non-crystalline 32.5La2O3-30.5TiO2-21.2ZrO2-15.9HfO2 (mol%) was studied in r²SCAN+rVV10 (remark: a learned potential made the glass), where its density equals 6.08 g/cc. amorphous Ge28Se49S23 was studied in r²SCAN+rVV10 (remark: a learned potential made the glass), where its density equals 3.642 g/cc, its Young modulus equals 13.673 GPa, its average CN equals 2.567, its average bond length equals 2.325 Å and its formation energy equals -0.190 eV/atom. non-crystalline Si0.62Y0.38O0.962N0.565 was studied in r²SCAN+rVV10 (remark: a learned potential made the glass), where its density equals 3.846 g/cc, its Young modulus equals 118.070 GPa, its average cation CN equals 4.941, its average bond length equals 2.019 Å and its formation energy equals -2.577 eV/atom. Within a learned potential, amorphous Si66Y26Al8 oxide is found to have a density of 3.034 g/cc, a number of atoms per unit volume of 70.747 atoms/nm³ and an average cation coordination of 4.635. amorphous Ti33Bi31Ta24La12 oxide was studied in r²SCAN+rVV10 (remark: a learned potential made the glass), where its density equals 7.056 g/cc, its Young modulus equals 90.053 GPa, its average cation CN equals 5.877, its average bond length equals 2.154 Å and its formation energy equals -2.794 eV/atom. Within r²SCAN+rVV10, amorphous Al39Sr26Hf23Sc12 oxide (remark: a learned potential made the glass) is found to have a density of 5.125 g/cc, a Young modulus of 102.072 GPa, an average cation CN of 5.536, an average bond length of 2.168 Å and a formation energy of -3.453 eV/atom. Within DFT (r2SCAN), a-Zr70Cu30 (remark: a learned potential made the glass) is found to have a density of 6.97 g/cc. Within r²SCAN+rVV10, non-crystalline 44.9B2O3-31.9SiO2-23.2ZnO (mol%) (remark: a learned potential made the glass) is found to have a density of 2.382 g/cc, a Young modulus of 37.643 GPa, an average cation CN of 3.388, an average bond length of 1.544 Å and a formation energy of -2.484 eV/atom. amorphous As7S73Te20 was studied in r²SCAN+rVV10 (remark: a learned potential made the glass), where its density equals 3.17 g/cc. Within r²SCAN+rVV10, non-crystalline 52SiO2-33GeO2-15SrO (mol%) (remark: a learned potential made the glass) is found to have a density of 3.179 g/cc, a Young modulus of 59.546 GPa, an average cation CN of 4.476, an average bond length of 1.890 Å and a formation energy of -2.600 eV/atom. non-crystalline 67.9HfO2-21.2La2O3-10.9SiO2 (mol%) was studied in r²SCAN+rVV10 (remark: a learned potential made the glass), where its density equals 7.67 g/cc. non-crystalline 78.1SiO2-17.7ZrO2-4.2B2O3 (mol%) was studied in r²SCAN+rVV10 (remark: a learned potential made the glass; the cells have voids), where its density equals 2.64 g/cc.